formula	symmetry	theory	rms displacement along one axis at 0 K (Sr) [Å]	rms displacement along one axis at 0 K (Au) [Å]	rms displacement along one axis at 0 K (F) [Å]
SrAuF4	No. 140	DFT-r2SCAN	0.041	0.034	0.068